Within rev-vdW-DF2, the band of the antisymmetric N-C stretch of CH3 bonded to N (the higher in wavenumber of 2 such; one mode per cell) at the reacting site after the step O-H* + SiMe2(NMe2)2 → O-SiMe(NMe2)2* + CH4 on α-cristobalite SiO₂(101) with a single-silanol density of 4.9 nm⁻² (slab model with a cell area of 1.6 nm²) (remark: such values missed their lab check in r2SCAN+rVV10; the product may have lower forms) is found to have a harmonic frequency of 1179 cm^-1.
The band of the umbrella of CH3 bonded to three Mo (mixed with the antisymmetric deformation of CH3 bonded to three Mo; one mode per cell) at the reacting site before the step Me* → CH2* + H* (earlier: Me is adsorbed alone) on bare Mo(110) (1.1 nm² cell) was studied in r2SCAN+rVV10 (remark: such values missed their lab check in r2SCAN+rVV10), where its harmonic frequency equals 1254 cm^-1 and its harmonic freq. (deuterated, H → D) equals 926 cm^-1.
Within rev-vdW-DF2, the band of the symmetric N-C stretch of CH3 bonded to N (one mode per cell) at the reacting site after the step SiMe3(NMe2) → SiMe3* + NMe2* on clean monoclinic HfO₂(1̄11) surface (slab model with a cell area of 1.3 nm²) (remark: such values missed their lab check in r2SCAN+rVV10; the product may have lower forms) is found to have a harmonic frequency of 857 cm^-1.
The band of the antisymmetric C-H stretch of CH3 bonded to N (mixed with the antisymmetric C-H stretch of CH3 bonded to C; the higher in wavenumber of 2 such; 2 modes per cell) at the reacting site after the step Si-H* + Mo(NtBu)2(NMe2)2 → Si-Mo(NtBu)2(NMe2)* + HNMe2 on 2×1-reconstructed (100) face of silicon with one hydrogen atom chemisorbed on every dimer atom (slab model with a cell area of 1.2 nm²) was studied in DFT-PBEsol (remark: the product may have lower forms), where its intensity-weighted average harmonic wavenumber equals 3047 cm^-1.
Within r2SCAN+rVV10, the band of the antisymmetric C-H stretch of CH3 bonded to N (4 modes per cell) at the reacting site after the step SiMe3(NMe2) → SiMe3* + NMe2* on clean (111) surface of silver (slab model with a cell area of 1.2 nm²) (remark: such values missed their lab check in r2SCAN+rVV10; the product may have lower forms) is found to have an intensity-weighted average harmonic wavenumber of 2971 cm^-1, a Morse-corrected vibrational frequency of 2830 cm^-1 and a harmonic freq. (deuterated, H → D) of 2201 cm^-1.
The band of the antisymmetric N-H stretch of weakly hydrogen-bonded NH2 bonded to Si (7 modes per cell) at the reacting site before the step N-H* + HfI4 → N-HfI3* + HI on β-Si3N4(0001) with 6.0 NH2 and 6.0 NH per nm² (1.5 nm² cell) was studied in rev-vdW-DF2 (remark: such values missed their lab check in r2SCAN+rVV10), where its intensity-weighted average harmonic wavenumber equals 3491 cm^-1.
Within DFT-r2SCAN, P on N's site next to interstitial F in wurtzite GaN in P63mc (charge -1, Cs symmetry, local vibrational mode: the 2nd highest of 9, mostly of atoms other than the defect's F) (remark: the structure may be metastable in r2SCAN) is found to have a harmonic vibrational frequency of 801 cm^-1.
The band of the Ru-C stretch of CH bonded to two C and Ru (mixed with the skeletal bend at CH bonded to two C and Ru; one mode per cell) at the reacting site before the step C5H5* → C5H4* + H* (earlier: Cp is adsorbed alone) on clean (0001) surface of ruthenium (slab model with a cell area of 1.0 nm²) was studied in rev-vdW-DF2 (remark: such values missed their lab check in r2SCAN+rVV10), where its harmonic frequency equals 383 cm^-1.
Within r2SCAN+rVV10, a gain peak (mostly the C-C stretch of CH bonded to two C) in the infrared difference spectrum (after less before, reacting groups only, field normal to the surface, 20 cm-1 line width) of the step O-H* + SiPh(OMe)3 → O-SiPh(OMe)2* + MeOH on hydroxylated alpha-Al₂O₃ (0001) carrying 15.3 × 10¹⁴ bridging OH/cm² (slab model with a cell area of 1.4 nm²) (remark: such values missed their lab check in r2SCAN+rVV10; the product may have lower forms) is found to have a harmonic frequency of 1141 cm^-1.
A complex of N substituting for O and Si substituting for Hf (N_O–Si_Hf) in ZrHfO₄ in Pc, monoclinic (polar orthorhombic phase, Hf and Zr in alternate (001) planes, charge -1, at a 4-fold site of O, C1 symmetry, local vibrational mode: the 3rd highest of 3) was studied in RPBE at r2SCAN's lattice (remark: its lab check passed, but had no case like this), where its harmonic vibrational frequency equals 836 cm^-1.
The band of the rock of CH3 bonded to N (mixed with the rock of CH3 bonded to C; the higher in wavenumber of 2 such; 3 modes per cell) at the reacting site after the step Si-H* + Hf(NEtMe)4 → Si-Hf(NEtMe)3* + HNEtMe on Si0.5Ge0.5(100)-(2×1), with one H on each dimer atom (1.2 nm² cell) was studied in DFT-PBEsol (remark: one random arrangement of the alloy; the product may have lower forms), where its intensity-weighted average harmonic wavenumber equals 1204 cm^-1.
A complex of Si substituting for Zn and Sn substituting for Zn (Si_Zn–Sn_Zn) in wurtzite ZnO (charge +2, Cs symmetry, local vibrational mode: the 2nd highest of 6) was studied in DFT-r2SCAN (remark: its lab check passed, but had no case like this), where its harmonic vibrational frequency equals 849 cm^-1 and its harmonic LVM frequency ω with ³⁰Si instead of ²⁸Si as the defect Si atom equals 837 cm^-1.
The band of the bend of IrH bonded to 9 Ir (mixed with the rock of GeH3 bonded to Ir; the higher in wavenumber of 2 such; one mode per cell) at the reacting site after the step GeH4 → GeH3* + H* on clean (111) surface of iridium (slab model with a cell area of 1.0 nm²) was studied in r2SCAN+rVV10 (remark: such values missed their lab check in r2SCAN+rVV10; the product may have lower forms), where its harmonic frequency equals 448 cm^-1 and its harmonic freq. (deuterated, H → D) equals 320 cm^-1.
A complex of N substituting for O and Ti substituting for In (N_O–Ti_In) in c-In₂O₃ (charge +3, C1 symmetry, local vibrational mode: the highest of 2 found about its light atoms, mainly a stretch of O-N) was studied in PBEsol at r2SCAN's lattice (remark: its lab check passed, but had no case like this), where its harmonic vibrational frequency equals 1080 cm^-1.
Within RPBE at r2SCAN's lattice, a complex of Ge substituting for La and H at an interstitial site (Ge_La–Hᵢ) in hexagonal La₂O₃ in P3̄m1, trigonal (charge +2, C1 symmetry, local vibrational mode: the highest of 3 found about its light atoms, mainly a stretch of O-H) (remark: rough, as the stretch pulls hard on its neighbours) is found to have a harmonic vibrational frequency of 3376 cm^-1.
The band of the S-H stretch of hydrogen-bonded SH2 bonded to Zn (the lower in wavenumber of 2 such; one mode per cell) at the reacting site before the step S-H* + HfCl4 → S-HfCl3* + HCl on zinc-blende ZnS(110) with 1 ML of H₂S (one per surface Zn), one-third dissociated into SH and H (slab model with a cell area of 1.2 nm²) was studied in DFT-PBEsol, where its harmonic frequency equals 1862 cm^-1.
A complex of B substituting for Si and P substituting for Si (B_Si–P_Si) in hafnon (HfSiO₄) (charge 0, Cs symmetry, local vibrational mode: the highest of 6) was studied in RPBE at r2SCAN's lattice (remark: its lab check passed, but had no case like this; may lie within the host's longitudinal optical band), where its harmonic vibrational frequency equals 1126 cm^-1.
The band of the O-H stretch of OH bonded to Ga (one mode per cell) at the reacting site before the step O-H* + O-SiH3* → (O)2SiH2* + H2 (earlier: SiH3(NiPr2) binds at O-H and loses NiPr2 as HNiPr2) on a-InGaZnO₄ with 6.9 surface OH sites per nm² (slab model with a cell area of 1.2 nm²) was studied in rev-vdW-DF2 (remark: such values missed their lab check in r2SCAN+rVV10; one small patch, and a learned potential made the glass), where its harmonic frequency equals 3671 cm^-1.
A complex of Be substituting for Ga and Se substituting for As (Be_Ga–Se_As) in cubic GaAs (charge 0, C3v symmetry, local vibrational mode: the highest of 2, 2-fold degenerate) was studied in HSE06 at r2SCAN's lattice, where its harmonic frequency calculated in the 64-atom host supercell with one k-point equals 498 cm^-1.
Within DFT-r2SCAN, a complex of Si substituting for Zr and Ta substituting for Zr (Si_Zr–Ta_Zr) in monoclinic ZrO₂ in P2₁/c, monoclinic (charge +1, C1 symmetry, local vibrational mode: the highest of 2, mainly a stretch of O-Si) (remark: its lab check passed, but had no case like this) is found to have a harmonic vibrational frequency of 941 cm^-1, a harmonic LVM frequency ω with ³⁰Si instead of ²⁸Si as the defect Si atom of 935 cm^-1 and a harmonic frequency ω with an O atom 1.64 Å away from the defect's Si labeled as ¹⁸O instead of ¹⁶O of 904 cm^-1.
Within DFT-r2SCAN, a complex of Si substituting for Al and a N self-interstitial (Si_Al–Nᵢ) in w-AlN (charge +1, Cs symmetry, local vibrational mode: the highest of 2, mainly a stretch of N-N) is found to have a harmonic vibrational frequency of 1343 cm^-1, a harmonic LVM frequency (defect nitrogen as ¹⁵N instead of ¹⁴N) of 1316 cm^-1, a harmonic LVM frequency ω with ³⁰Si instead of ²⁸Si as the defect Si atom of 1342 cm^-1 and a harmonic wavenumber ν̃ with one nitrogen-14 atom 1.36 Å from the defect's nitrogen replaced by nitrogen-15 of 1327 cm^-1.